| formula | space group | method | remark | result |
|---|---|---|---|---|
| HgTe | P3221 | r2SCAN + SOC | The undoped crystal's own electrons and holes change the coefficient by 10 μV/K or more up to 10¹⁸ per cm³ at 600 K and up to 10¹⁹ at 900 K, and the second set's often at heavier doping and lower temperature too. Those values, of which some even have their sign reversed, hang on the gap, and on giving electrons and holes the same relaxation time. r2SCAN usually makes a gap too narrow. HSE06 gives these bands a gap of 0.89 eV | intrinsic σ/τ at 300 K 7.3e-06 ×10¹⁸ per Ω m s |
| cadmium(II) oxide | P6₃mc, No. 186 | HSE06 + SOC | - | intrinsic σ/τ at 600 K 0.00032 ×10¹⁸ per Ω m s; intrinsic σ/τ at 900 K 0.016 ×10¹⁸ per Ω m s |
| MgCd4Te5 | R3m | r2SCAN + SOC | - | c-axis electrical conductivity per relaxation time σ/τ of the undoped material at 600 K 2.7e-05 ×10¹⁸ per Ω m s; c-axis electrical conductivity per relaxation time σ/τ of the undoped material at 900 K 0.0022 ×10¹⁸ per Ω m s |
| BiLa₃O₃ | C2/m, No. 12 | r2SCAN + SOC | The undoped crystal's own electrons and holes change the coefficient by 10 μV/K or more up to 10¹⁸ per cm³ at 600 K and up to 10¹⁹ at 900 K, and the second set's often at heavier doping and lower temperature too. Those values hang on the gap, and on giving electrons and holes the same relaxation time. r2SCAN usually makes a gap too narrow | conductivity-to-relaxation-time ratio (undoped, most conductive direction, 300 K) 2.1e-05 ×10¹⁸ per Ω m s; second-largest principal value of intrinsic σ/τ at 300 K 4.5e-06 ×10¹⁸ per Ω m s |